Computed values

bare Mo(110) surface, reaction Mo(CO)6 → Mo(CO)5* + CO* at a full inhibitor layer of benzotriazole (bound by benzotriazole → C6H5N3*; 2.0 per nm²), 1.54 nm² supercell by r2SCAN+rVV10 (remark: not checked against measurements; the inhibitors move aside, over an unknown barrier) -> reaction energy (from the separated reactants to the adsorbed products) -2.05 eV
H-covered Si(001)-2×1, with one P atom just under the site, reaction H* + H* → H2(g) (recombinative desorption) at neighbouring atoms of two dimers in one row (Si-H and Si-H), 2.36 nm² surface cell by RPBE//r2SCAN+rVV10 (remark: not checked against measurements) -> reaction energy (to the separated products) 0.93 eV, reaction energy (to the adsorbed products, before desorption) 0.96 eV, desorption energy of the gaseous product -0.03 eV
α-cristobalite SiO₂(101) with 4.9 Q3 silanols (single Si-OH) per nm², reaction O-H* + HfCp(NMe2)3 → O-Hf(NMe2)3* + CpH (first ligand exchange), 1.63 nm² surface cell by HSE06-D3(BJ)//r2SCAN+rVV10 (remark: not checked against measurements; other bonds change too) -> reaction energy (from the separated reactants to the separated products) -2.11 eV, reaction energy (from the separated reactants to the adsorbed products, before desorption) -1.52 eV
reaction Ta(N(CH3)2)(NH)* + H* → Ta(NH)* + HN(CH3)2* on N-terminated ε-TaN(10-11) by rev-vdW-DF2 (remark: this method puts whole depositions too far uphill) -> reaction energy (each species adsorbed separately) 1.04 eV
bare W(110) surface, reaction Mo(NMe2)4 → Mo(NMe2)3* + NMe2* (Mo(NMe2)4 = tetrakis(dimethylamido)molybdenum), 1.13 nm² supercell by optB88-vdW//r2SCAN+rVV10 (remark: not checked against measurements; other bonds change too) -> reaction energy (from the separated reactants to the adsorbed products) -4.95 eV
otherwise clean Si(001)-2×1, with its top layer of Ge, reaction SiH2* → Si* + H2(g) (elimination from an adsorbed fragment; the group's H leaves with one of its own H atoms) bridging neighbouring atoms of two dimers in one row (Ge and Ge), 2.36 nm² cell by RPBE//r2SCAN+rVV10 (remark: not checked against measurements; the reference surface relaxed to a lower form) -> reaction energy (to the separated products) 0.78 eV, reaction energy (to the adsorbed products, before desorption) 0.79 eV, desorption energy of the gaseous product -0.01 eV
Rh(C₂H₅)(PF₃)₂(ads) → Rh(PF₃)₂(ads) + C₂H₅(ads) on Rh(111) by optB88-vdW//rev-vdW-DF2 (remark: this method puts whole depositions too far uphill) -> reaction energy (each species adsorbed separately) 0.06 eV
reaction Ti(N(CH3)2)2N* → Ti(N(CH3)2)2* + N* on N/Ti-terminated TiN(100) by optB88-vdW//rev-vdW-DF2 (remark: this method puts whole depositions too far uphill) -> reaction energy (each species adsorbed separately) 3.00 eV
SiFN(CH₃)₂* → N(CH₃)₂* + SiF* on Si-terminated RhSi(011) (MnP-type, b < a < c) by rev-vdW-DF2 (remark: not checked against measurements) -> reaction energy (each species adsorbed separately) 0.65 eV
bare Ru(0001) surface, reaction Et* + H* → C2H6 (ligand's removal by adsorbed hydrogen; following C2H6 → Et* + H*), 1.01 nm² surface cell by r2SCAN+rVV10 (remark: not checked against measurements) -> reaction energy (to the separated products) 0.73 eV, reaction energy (to the adsorbed products, before desorption) 0.36 eV, desorption energy of the gaseous product 0.38 eV
formation of AlCl* and CH₃CH(CH₂)CH₃* from Al(CH₃CH(CH₂)CH₃)Cl* on the RuAl(100) surface terminated by aluminum by optB88-vdW//rev-vdW-DF2 (remark: this method puts whole depositions too far uphill) -> reaction energy (each species adsorbed separately) 0.29 eV
MoBr₄(a) → MoBr₃(a) + Br(a) on the Si-terminated (112) face of the tetragonal polymorph of MoSi₂ by rev-vdW-DF2 (remark: this method puts whole depositions too far uphill) -> reaction energy (each species adsorbed separately) -2.04 eV
decomposition of surface-bound C₂H₅ to surface-bound CH₃ and CH₂ on silicon-terminated NbSi₂(101̄2) by optB88-vdW//rev-vdW-DF2 (remark: not checked against measurements) -> reaction energy (each species adsorbed separately) -0.14 eV
decomposition of surface-bound SiF₂N(CH₃)₂ to surface-bound N(CH₃)₂ and SiF₂ on silicon-terminated NiSi₂(111) by rev-vdW-DF2 (remark: not checked against measurements) -> reaction energy (each species adsorbed separately) 0.36 eV
amorphous Ta₂O₅ film surface with an areal OH density of 4.7/nm², reaction BuPO3H2 → O2P(OH)Bu* + H* (by O-H scission; BuPO3H2 = butylphosphonic acid), 1.27 nm² supercell by HSE06-D3(BJ)//r2SCAN+rVV10 (remark: not checked against measurements; one patch of a glass that a learned potential made; the slab has a lower form) -> reaction energy (from the separated reactants to the adsorbed products) -1.99 eV
reaction OH* → H* + O* on Co/Si-terminated CoSi(100) precovered with 15.4 Si per nm², surface cell area 1.17 nm² by rev-vdW-DF2 (remark: not checked against measurements; the surface itself rearranges; the layer rearranges into a higher form than its reference, and a lower one may exist) -> reaction energy (each species adsorbed separately) -0.58 eV